{"compound": "Ca₂Co₃PdGe₂P₂", "space_group": "C2", "method": "DFT-r2SCAN", "avg. NN distance at the Co site (4 neighbors) [angstrom]": 2.297}
{"compound": "Sr2CoN2O8", "space_group": "C2/m", "method": "DFT-HSE06", "avg. NN distance at the Co site (4 neighbors) [angstrom]": 1.978}
{"compound": "Ca₂Co₂N₃", "space_group": "C2/m", "method": "DFT-PBEsol", "avg. NN distance at the Co site (4 neighbors) [angstrom]": 1.889}
{"compound": "CoGeO₂", "space_group": "Cm", "method": "r2SCAN+rVV10", "remark": "not the ground state", "avg. NN distance at the Co site (4 neighbors) [angstrom]": 1.978}